Simulation summary

formula & space group & system & theory & remark & result \\
\hline
magnesium zinc selenide (Mg3ZnSe4) & P-43m & - & r²SCAN & - & constant-volume temperature coefficient of the bandgap at room temperature -0.69 meV/K; band gap ZPR at fixed lattice parameters -130 meV; electron-phonon renormalization of the band gap at room temperature (fixed lattice) -276 meV \\
scandium indium oxide (Sc4In2O9) & P-3c1 & hole transport & HSE06 + SOC & - & thermoelectric power at room temperature and a carrier density of 1e+18 cm⁻³ 726 uV/K; thermoelectric power at room temperature and a carrier density of 1e+19 cm⁻³ 528 uV/K; thermoelectric power at room temperature and a carrier density of 1e+20 cm⁻³ 332 uV/K; thermoelectric power at room temperature and a carrier density of 1e+21 cm⁻³ 155 uV/K \\
lanthanum magnesium antimonide (LaMg2Sb2) & P-3m1 & - & r²SCAN & - & λ 0.44; proportion of the total e-ph coupling strength λ carried by the three lowest-lying branches 58 %; superconducting transition temperature 0.33 K; anisotropic T_c 0.36 K; critical temperature T_c estimated with McMillan's equation 0.38 K; Allen–Dynes T_c 0.39 K \\
Nowotny–Juza LiCdAs & - & - & r²SCAN & - & mean ε_∞ 11.60 \\
ScIn2AlO6 & R3 & at 300 K & r²SCAN & - & frequency at which the normalised accumulated lattice thermal conductivity reaches 50% 71 cm-1; frequency at which the normalised accumulated lattice thermal conductivity reaches 90% 127 cm-1 \\
YPd & Cmcm & - & r²SCAN & - & vibrational Helmholtz free energy at 50 K 20 meV per atom; vibrational Helmholtz free energy at 100 K 14 meV per atom; vibrational Helmholtz free energy at 200 K -12 meV per atom; vibrational Helmholtz free energy at 298 K -51 meV per atom; vibrational Helmholtz free energy at 600 K -212 meV per atom; vibrational Helmholtz free energy at 1000 K -486 meV per atom \\
CrW2Te2Se4 & Pc & temperature: 300 K & r²SCAN+rVV10 & - & cubic anharmonic force as a percentage of the harmonic force at classical thermal displacements 14; 4ph percentage of the scattering rate of heat-carrying modes 5; percentage of lattice thermal conductivity from wave-like tunnelling 1 \\
CsBe2(BO3)F2 & R32 & temperature: 300 K & r²SCAN & - & lattice thermal conductivity κ_L 3.3 W/(m K); isotopically pure lattice thermal conductivity 3.3 W/(m K); lattice thermal conductivity κ_L for 100 nm grains 3.0 W/(m K); phononic thermal diffusivity 1.7 mm²/s; C_V 1.91 MJ/(m³ K); heat-capacity-weighted anharmonic phonon linewidth as a percentage of frequency 3.8 \\
Y2NBr2Cl & C2/m & temperature: 300 K & r²SCAN+rVV10 & - & median phonon mean free path for heat conduction 25 nm; median v_g (heat carriers) 2.1 km/s; median lifetime of heat-carrying phonons 12 ps \\
β-TiBr3 & P63/mcm & - & HSE06 & - & electronic dielectric constant 4.05; refractive index n 2.01; birefringence 0.354; normal-incidence reflectance below the band gap 0.113; α_el 14.0 Å³ per formula unit \\
Ba4SbAsO & I4mm & - & r²SCAN+rVV10 & - & vibrational Helmholtz free energy at 50 K 19 meV per atom; vibrational Helmholtz free energy at 100 K 11 meV per atom; vibrational Helmholtz free energy at 200 K -20 meV per atom; vibrational Helmholtz free energy at 298 K -63 meV per atom; vibrational Helmholtz free energy at 600 K -237 meV per atom; vibrational Helmholtz free energy at 1000 K -527 meV per atom \\
silver copper titanium telluride (AgCuTiTe3) & C2/m & - & HSE06 + SOC & - & undoped Seebeck coefficient along the third-best conducting direction at room temperature 142 uV/K; undoped Seebeck coefficient along the third-best conducting direction at 600 K 73 uV/K; undoped Seebeck coefficient along the third-best conducting direction at 900 K 53 uV/K \\
magnesium chromium nitride (Mg2CrN3) & Cmc21 & temperature: 600 K & r²SCAN & - & phonon frequency below which 50% of the heat is carried for a grain size of 100 nm 134 cm-1; phonon frequency below which 90% of the heat is carried for a grain size of 100 nm 284 cm-1 \\
CoSb2O4 & P42/m & - & r²SCAN+U & - & √⟨u²⟩ per Cartesian component for Co at 298 K 0.096 Å; √⟨u²⟩ per Cartesian component for Sb at 298 K 0.104 Å; √⟨u²⟩ per Cartesian component for O at 298 K 0.120 Å \\
zinc iron rhodium oxide (ZnFeRhO4) & Imma & temperature: 300 K & r²SCAN+U & - & cubic anharmonic force as a percentage of the harmonic force at classical thermal displacements 16; 4ph percentage of the scattering rate of heat-carrying modes 5; percentage of lattice thermal conductivity from wave-like tunnelling 1 \\
silver scandium hafnium sulfide (AgScHfS4) & Imma & temperature: 300 K & r²SCAN & - & lattice thermal conductivity κ_L 2.6 W/(m K); isotopically pure lattice thermal conductivity 2.6 W/(m K); lattice thermal conductivity κ_L for 100 nm grains 1.7 W/(m K); phononic thermal diffusivity 1.5 mm²/s; C_V 1.73 MJ/(m³ K); heat-capacity-weighted anharmonic phonon linewidth as a percentage of frequency 2.5 \\
yttrium manganese chromium oxide (Y2MnCrO6) & P21/c & - & r²SCAN+U & - & mean atomic volume 11 Å^3/atom \\
NbOI2 & C2 & - & HSE06 + SOC & - & Seebeck coefficient S of the undoped material at 900 K -497 uV/K \\
Bi2GeO5 & Cmc21 & hole transport & r²SCAN + SOC & - & (S²σ/τ)_max at room temperature 8.0 ×10¹⁰ W/(m K² s); (S²σ/τ)_max at T = 600 K 18 ×10¹⁰ W/(m K² s); (S²σ/τ)_max at T = 900 K 22 ×10¹⁰ W/(m K² s) \\
Cu2MnInS4 & I-42m & - & r²SCAN & - & vibrational Helmholtz free energy at 50 K 36 meV per atom; vibrational Helmholtz free energy at 100 K 32 meV per atom; vibrational Helmholtz free energy at 200 K 14 meV per atom; vibrational Helmholtz free energy at 298 K -14 meV per atom; vibrational Helmholtz free energy at 600 K -142 meV per atom; vibrational Helmholtz free energy at 1000 K -371 meV per atom \\
ZrP2S7 & Fddd & temperature: 600 K & r²SCAN+rVV10 & - & phonon frequency below which 50% of the heat is carried for a grain size of 100 nm 40 cm-1; phonon frequency below which 90% of the heat is carried for a grain size of 100 nm 132 cm-1 \\
orthorhombic MgSiN2 & - & - & r²SCAN & signs depend on the cell's orientation & electronic contribution to the Pockels coefficient r33 0.24 pm/V; electronic contribution to the Pockels coefficient r13 0.08 pm/V; electronic contribution to the Pockels coefficient r23 0.27 pm/V; electronic contribution to the Pockels coefficient r51 0.08 pm/V; electronic contribution to the Pockels coefficient r42 0.27 pm/V \\
nickel manganese oxide (NiMn4O8) & C2/m & temperature: 600 K & r²SCAN+U & - & median group velocity of heat-carrying phonons along the direction of highest thermal conductivity 3.9 km/s; median lifetime of phonons carrying heat along the best-conducting direction 2.9 ps \\
niobium sulfide (NbS) & P-6m2 & - & r²SCAN & - & vibrational Helmholtz free energy at 50 K 46 meV per atom; vibrational Helmholtz free energy at 100 K 44 meV per atom; vibrational Helmholtz free energy at 200 K 33 meV per atom; vibrational Helmholtz free energy at 298 K 12 meV per atom; vibrational Helmholtz free energy at 600 K -92 meV per atom; vibrational Helmholtz free energy at 1000 K -288 meV per atom \\
FePSe & P21/c & electrons & r²SCAN + SOC & The undoped crystal's own electrons and holes change the coefficient by 10 μV/K or more up to 10¹⁸ per cm³ at 300 K, up to 10²⁰ at 600 K and up to 10²⁰ at 900 K, and the second set's often at heavier doping and lower temperature too. Those values, of which some even have their sign reversed, hang on the gap, and on giving electrons and holes the same relaxation time. r2SCAN usually makes a gap too narrow. HSE06 gives these bands a gap of 0.94 eV & (S²σ/τ)_max at room temperature 6.1 ×10¹⁰ W/(m K² s); (S²σ/τ)_max at T = 600 K 20 ×10¹⁰ W/(m K² s); (S²σ/τ)_max at T = 900 K 34 ×10¹⁰ W/(m K² s) \\
pyrite FeS2 & - & conduction-band electrons & r²SCAN + SOC & The undoped crystal's own electrons and holes change the coefficient by 10 μV/K or more up to 10¹⁸ per cm³ at 900 K, and the second set's often at heavier doping and lower temperature too. Those values hang on the gap, and on giving electrons and holes the same relaxation time. r2SCAN usually makes a gap too narrow & thermoelectric power at room temperature and a carrier density of 1e+18 cm⁻³ -387 uV/K; thermoelectric power at room temperature and a carrier density of 1e+19 cm⁻³ -198 uV/K; thermoelectric power at room temperature and a carrier density of 1e+20 cm⁻³ -63 uV/K \\
Al8SbAs7 & F-43m & conduction-band electrons & HSE06 + SOC & - & (S²σ/τ)_max at room temperature 4.7 ×10¹⁰ W/(m K² s); (S²σ/τ)_max at T = 600 K 18 ×10¹⁰ W/(m K² s); (S²σ/τ)_max at T = 900 K 38 ×10¹⁰ W/(m K² s) \\
Cu2MgSiTeSe3 & Cm & electrons & r²SCAN + SOC & - & (PF/τ)_max (300 K, abs(S) ≥ 100 μV/K) 1.6 ×10¹⁰ W/(m K² s); (PF/τ)_max (600 K, abs(S) ≥ 100 μV/K) 8.2 ×10¹⁰ W/(m K² s); (PF/τ)_max (900 K, abs(S) ≥ 100 μV/K) 27 ×10¹⁰ W/(m K² s) \\
CaMnGe2O6 & C2/c & at 300 K & r²SCAN+U & - & frequency at which the normalised accumulated lattice thermal conductivity reaches 50% 68 cm-1; frequency at which the normalised accumulated lattice thermal conductivity reaches 90% 216 cm-1 \\
BaIn2Te2Se2 & Cccm & - & r²SCAN+rVV10 & - & first moment of the normalized barium partial phonon density of states 76 cm-1; first moment of the normalized indium partial phonon density of states 119 cm-1; first moment of the normalized tellurium partial phonon density of states 99 cm-1; first moment of the normalized selenium partial phonon density of states 127 cm-1 \\
titanium iron arsenide (TiFeAs) & P-62m & - & r²SCAN & - & average on-site force constant of Ti 148 N/m; average on-site force constant of Fe 149 N/m; average on-site force constant of As 220 N/m \\
CrTeS4 & P2/m & - & r²SCAN+rVV10 & - & √⟨u²⟩ per Cartesian component for Cr at 0 K 0.042 Å; √⟨u²⟩ per Cartesian component for Te at 0 K 0.037 Å; √⟨u²⟩ per Cartesian component for S at 0 K 0.051 Å \\